Simulation summary

formula & system & method & remark & result \\
\hline
dissociation step CH(a) → C(a) + H(a) on Rh(211) with a pre-existing adlayer of 5.6 C atoms per nm² & periodic surface cell of 1.07 square nanometres & harmonic transition-state theory on optB88-vdW//rev-vdW-DF2 & the same calculation in rev-vdW-DF2 missed its lab check on clean surfaces' barriers; the layer rearranges into a lower form than its reference; the layer has a lower arrangement that the search missed; the surface itself rearranges; counts from the reactant's rearranged layer & decadic logarithm of the forward rate coefficient in s⁻¹ at 200 °C 1.5; decadic logarithm of the forward rate coefficient in s⁻¹ at 300 °C 3.6; decadic logarithm of the forward rate coefficient in s⁻¹ at 400 °C 5.1; log10(k$_{rev}$/s⁻¹) at 300 °C, per site at unit coverages 7.1 \\
surface reaction (CH$_{3}$)$_{3}$CNH$_{2}$_ads → (CH$_{3}$)$_{3}$CNH_ads + H_ads on Mo(110) with 10.7 × 10¹⁴ cm⁻² of preadsorbed CO & periodic surface cell of 1.12 square nanometres & harmonic transition-state theory on rev-vdW-DF2 & this method missed its lab check on clean surfaces' barriers; may be too fast, as any rise to the separated fragments isn't counted & decadic logarithm of the forward rate coefficient in s⁻¹ at 200 °C -1.2; decadic logarithm of the forward rate coefficient in s⁻¹ at 300 °C 0.8; decadic logarithm of the forward rate coefficient in s⁻¹ at 400 °C 2.2; log10 of the reactive sticking coefficient at 300 °C, neglecting site blocking by the layer -11.9 \\
CpRu(CO)2(C2H5)(ads) → CpRu(CO)2(C2H4)(ads) + H(ads) on Ru(10-15) at a C$_{2}$H$_{5}$ precoverage of 4.1 nm⁻² & periodic surface cell of 1.69 square nanometres & harmonic transition-state theory on RPBE//rev-vdW-DF2 & may be too fast, as any rise to the separated fragments isn't counted; the reactant is unbound in this method, so this means little & decadic logarithm of the forward rate coefficient in s⁻¹ at 200 °C 0.8; decadic logarithm of the forward rate coefficient in s⁻¹ at 300 °C 2.9; decadic logarithm of the forward rate coefficient in s⁻¹ at 400 °C 4.4 \\
surface reaction CH$_{3}$CH(CH$_{3}$)OH_ads → CH$_{3}$C(CH$_{3}$)OH_ads + H_ads on Ir(111) with 2.9 × 10¹⁴ cm⁻² of preadsorbed CH$_{2}$CHCH$_{2}$ & periodic surface cell of 1.03 square nanometres & harmonic transition-state theory on optB88-vdW//rev-vdW-DF2 & the same calculation in rev-vdW-DF2 missed its lab check on clean surfaces' barriers; the layer rearranges into a higher form than its reference, and a lower one may exist; may be too fast, as any rise to the separated fragments isn't counted & decadic logarithm of the forward rate coefficient in s⁻¹ at 200 °C 2.1; decadic logarithm of the forward rate coefficient in s⁻¹ at 300 °C 4.0; decadic logarithm of the forward rate coefficient in s⁻¹ at 400 °C 5.3; log10 of the reactive sticking coefficient at 300 °C, neglecting site blocking by the layer -8.1 \\
reaction Ni(tmeda)Cl2* → Ni(tmeda)Cl* + Cl* on Al/Ni-terminated NiAl(110) precovered with 7.3 CH3 per nm² & 1.64 nm² cell, tmeda: tetramethylethylenediamine & harmonic transition-state theory on rev-vdW-DF2 & this method missed its lab check on clean surfaces' barriers; only an estimate, as no saddle converged; may be too fast, as any rise to the separated fragments isn't counted & decadic logarithm of the forward rate coefficient in s⁻¹ at 200 °C 6.3; decadic logarithm of the forward rate coefficient in s⁻¹ at 300 °C 7.4; decadic logarithm of the forward rate coefficient in s⁻¹ at 400 °C 8.2 \\